DFT results

| compound | space group | measured | theory | result |
|---|---|---|---|---|
| CsCuHfS3 | Cmcm | - | r2SCAN+rVV10 | density 5.61 g/cm^3; energy relative to competing phases -103 meV atom⁻¹; cohesive energy per atom 4.98 eV atom⁻¹ |
| Cr8Se13 | P-1 | - | r²SCAN | density 5.56 g/cm^3; energy relative to competing phases 12 meV atom⁻¹; cohesive energy per atom 3.68 eV atom⁻¹; density of states at the Fermi level 0.32 per eV per atom |
| Al7Si28BC28N8 | #156 | - | HSE | density 3.25 g/cm^3; energy relative to competing phases 37 meV atom⁻¹ |
| Ca2SnGeTe4 | R3m | - | r2SCAN+rVV10 | density 5.29 g/cm^3; cohesive energy per atom 3.74 eV atom⁻¹ |
| Ni4V9O27 | P-1 | - | r2SCAN+U | density 4.23 g/cm^3; energy relative to competing phases 40 meV atom⁻¹ |
| Pt4CdGa4Si3 | R3m | - | revTPSS | density 10.05 g/cm^3; density of states at the Fermi level 0.32 per eV per atom |
| Cu2Ti3Ta2O13 | C2/c | - | r2SCAN+U | density 6.45 g/cm^3; energy relative to competing phases 28 meV atom⁻¹ |
| NaTi4S8 (sodium titanium sulfide) | #216 | - | r²SCAN | density 2.92 g/cm^3; cohesive energy per atom 4.81 eV atom⁻¹; density of states at the Fermi level 0.439 per eV per atom |
| tin monoxide (SnO) | #29 | SnO (P4/nmm): density 6.45 g/cm³ (given as specific gravity), cohesive energy 837.1 kJ/mol (standard enthalpy of atomisation at 298 K) | r2SCAN+rVV10 | density 5.88 g/cm^3; energy relative to competing phases 59 meV atom⁻¹; cohesive energy per atom 4.56 eV atom⁻¹ |
| half-Heusler SnAuSc | - | - | r²SCAN | density 8.87 g/cm^3; energy relative to competing phases -165 meV atom⁻¹; cohesive energy per atom 4.39 eV atom⁻¹ |
| Ba6Pb2Ti3SnO18 | Cm | - | r²SCAN | density 7.04 g/cm^3; energy relative to competing phases 20 meV atom⁻¹; cohesive energy per atom 5.61 eV atom⁻¹ |
| BaZr4N6 | C2/c | - | r²SCAN | density 5.68 g/cm^3; cohesive energy per atom 6.61 eV atom⁻¹ |
| intermetallic Mn2CoAl | #216 | - | r²SCAN | density 6.54 g/cm^3; energy relative to competing phases 29 meV atom⁻¹; cohesive energy per atom 3.98 eV atom⁻¹; density of states at the Fermi level 0.22 per eV per atom |
| HgFe2O4 | Fd-3m | - | r2SCAN+rVV10 | density 7.45 g/cm^3; energy relative to competing phases 96 meV atom⁻¹; cohesive energy per atom 4.41 eV atom⁻¹ |
| Cs2NaTaTe4 (cesium sodium tantalum telluride) | #2 | - | r2SCAN+rVV10 | density 4.74 g/cm^3; energy relative to competing phases 37 meV atom⁻¹; cohesive energy per atom 3.56 eV atom⁻¹ |
| NaLiLa4Co2Zn2B2 | P4mm | - | r2SCAN+rVV10 | density 5.31 g/cm^3; energy relative to competing phases 43 meV atom⁻¹; cohesive energy per atom 4.05 eV atom⁻¹; density of states at the Fermi level 0.73 per eV per atom |
| alphaII-vanadyl phosphate | - | - | r²SCAN | density 3.37 g/cm^3; energy relative to competing phases -73 meV atom⁻¹; cohesive energy per atom 5.61 eV atom⁻¹ |
| Zr4AlN2 (zirconium aluminum nitride) | #63 | - | r²SCAN | density 6.29 g/cm^3; energy relative to competing phases 53 meV atom⁻¹; cohesive energy per atom 6.42 eV atom⁻¹; density of states at the Fermi level 0.37 per eV per atom |
| intermetallic MoGaAl | #43 | - | HSE | density 7.09 g/cm^3; energy relative to competing phases 129 meV atom⁻¹ |
| Ta4Pt5Sn5 | I-4 | - | r²SCAN | density 12.67 g/cm^3; energy relative to competing phases -58 meV atom⁻¹; cohesive energy per atom 5.99 eV atom⁻¹ |
| calcium thioaluminate (CaAl2S4) | #164 | - | r2SCAN+rVV10 | density 2.38 g/cm^3; energy relative to competing phases 116 meV atom⁻¹; cohesive energy per atom 4.67 eV atom⁻¹ |
| Ga2MgSiN4 | #31 | - | r²SCAN | density 4.69 g/cm^3; energy relative to competing phases 6 meV atom⁻¹; cohesive energy per atom 4.91 eV atom⁻¹ |
| LaAlAs2 (lanthanum aluminum arsenide) | #122 | - | HSE06+D3 | density 5.59 g/cm^3; energy relative to competing phases 186 meV atom⁻¹ |
| Te7O6F30 | #2 | - | r2SCAN+rVV10 | density 4.59 g/cm^3; energy relative to competing phases 2 meV atom⁻¹; cohesive energy per atom 3.42 eV atom⁻¹ |